We ran HSE06 at r2SCAN's lattice on B on Si's site next to O on C's site in 4H-SiC (space group P63mc) (4H polytype, charge 0, Cs symmetry) and found that its mean distance from B to 3 C neighbours (for the defect's B) is 1.650 Å and its mean distance from O to 3 Si neighbours (for the defect's O) is 1.843 Å.